Computed values

Q: What does r²SCAN+rVV10 give for a freestanding (011)-oriented ZrO2 thin film 8 cation layers thick, cut from the ferroelectric orthorhombic Pca2_1 phase (polar axis [001], H2O-covered surfaces (3 H2O/38 Å² each)) (remark: not checked against measurements)?
A: The effective coordination number in cation layer 1 (counted from the polarization's positive face) is 6.5, the effective coordination number in cation layer 2 (counted from the polarization's positive face) is 6.8, the effective coordination number in cation layer 3 (counted from the polarization's positive face) is 6.5, the effective coordination number in cation layer 4 (counted from the polarization's positive face) is 6.4, the effective coordination number in cation layer 5 (counted from the polarization's positive face) is 6.4 and the effective coordination number in cation layer 6 (counted from the polarization's positive face) is 6.5.

Task: estimate the r²SCAN on HSE06 geometries result for C replacing O (C_O) in alpha-aluminum oxide (R-3c) (charge +1, spin 1/2, about C1 symmetry, nucleus: Al with 5 O at 1.85 to 2.00 Å and 1 C at 2.06 Å, 2.06 Å from the atom with the most spin) (remark: this charge is never the stable one; the isotropic part lacks core polarization).
Answer: isotropic ²⁷Al hyperfine coupling a 43.7 MHz and axial ²⁷Al hyperfine coupling b (A∥ = a + 2b) 7.15 MHz

Task: estimate the LC-ωPBE-D3(BJ)/SMD//B3LYP-D4 result for the aqueous cleavage of the Si-Ge bond of Si(GeH3)3-GeH3 (a cluster model of SiGe) by HF (3 further explicit waters, etchant at 1 mol/L, associative path) (remark: this method missed its lab check; rough, as its top isn't a saddle; ωB97M-V's barriers for Ge and SiGe are far above those from measured etch rates).
Answer: Gibbs energy barrier at 25 °C (largest rise from the reactants or any minimum reached first) 144.1 kJ/mol and log10 of the Eyring rate per bond in s⁻¹ (25 °C, 1 mol/L of etchant) -12.4

Q: What does r²SCAN+rVV10 give for Cr(CO)6-adsorbed hydroxylated m-HfO2 (-111) surface, 2.3 bridging and 2.3 terminal OH groups/nm² (not dissociated, surface concentration 0.76E14 cm-2) (remark: a bond of the surface opens)?
A: The shortest bond from adsorbate O to surface Hf is 2.11 Å, the shortest bond from adsorbate C to surface O is 1.28 Å, the shortest hydrogen bond (O-H···O, from the surface's H to the acceptor) is 2.04 Å, the largest change in C-O bond length on adsorption is 0.177 Å and the largest change in Cr-C bond length on adsorption is 0.173 Å.

Task: estimate the LAK on r²SCAN geometries result for a Zn atom (with a share of the trapped electrons; neighbours O at 2.05, 2.16, 2.17 and 2.24 Å; nearest metal Ga at 2.58 Å; 1.93 Å from the defect) at an O vacancy (charge 0; the missing O was bonded to 2 Ga and 1 Zn; nearest metals Ga at 1.3 Å, Zn at 1.9 Å, Ga at 2.5 Å, Ga at 3.1 Å and Zn at 3.4 Å) in non-crystalline InGaZnO4 (remark: such values missed their lab check; a learned potential made the glass).
Answer: quadrupole coupling C_Q of ⁶⁷Zn -14.9 MHz and field-gradient asymmetry η 0.74

Task: estimate the DFT-r2SCAN result for a single interstitial In atom in a-Si3N4 (charge state +1, EF at midgap, averaged over the lowest-energy site of each cell) (remark: not checked against measurements; a learned potential made the glass; the guest binds to a flaw of the glass in some cells; the glass settled further in some cells).
Answer: solution energy (against bulk In) 1.45 eV and solution energy (against a free In atom) -0.95 eV

Task: estimate the r²SCAN-D4//ωB97X-D3(BJ) result for the reaction Pt(CH2CHCH2)2(g) + Si2H6(g) → Pt(CH2CHCH2)(SiH3)(g) + SiH3CH2CHCH2(g) (remark: not checked against measurements).
Answer: transition-state enthalpy at 298 K (relative to the separated reactants, singlet path, step 2 of 2) 5.4 kJ/mol

Q: What does rev-vdW-DF2 give for the reaction TiF4(g) + 4 SiH2I2(g) → TiSi2(s) + 2 SiF2(g) + 4 H2(g) + 4 I2(g) (remark: this method missed its lab check, putting depositions too far uphill)?
A: The electronic reaction energy is 6.84 eV, the reaction free energy with each gas at 1 bar (200 °C) is 3.89 eV, the reaction free energy with each gas at 1 bar (300 °C) is 3.33 eV and the reaction free energy with each gas at 1 bar (400 °C) is 2.77 eV.